## AgF4Lu (space group R-3m)
SevenNet-0 (machine-learned potential) results
formation energy from the elements: -3.05 eV atom⁻¹

## Co2PtCu4 (space group R3m), -3.6% biaxial strain in the (0001) plane
r²SCAN results
calculated Eg: 0.00 eV

## Cu3InS3 (space group R-3)
GGA-PBEsol results
crystallographic density Dx: 5.588 g/cm^3
avg. NN distance rNN: 2.367 Å
lattice constant a: 6.516 Å
cell parameter along the c axis: 19.48 Å
In-site bond length averaged over the 6 nearest neighbours: 2.685 Å

## CoMnNi6 (space group P4/mmm)
PET-OMat-S (machine-learned potential) results
V/N: 11.1 Å³/atom

## Fe2Si2Zr (space group I4/mmm), (001)-plane biaxial strain: +2.4%
r²SCAN results
calculated Eg: 0.00 eV

## Au3CuSn2 (space group Immm)
r²SCAN results
formation energy from the elements: -0.06 eV atom⁻¹

## Sc4Mn7Al (space group P-3m1), -3% uniaxial strain along [11-20]
GGA-PBEsol results
V/N: 13.6 Å³/atom

## ordered K0.5Na0.5TaO3 (space group P4/mmm)
LAK results
calculated smallest valence-to-conduction band gap at the same k-point: 2.994 eV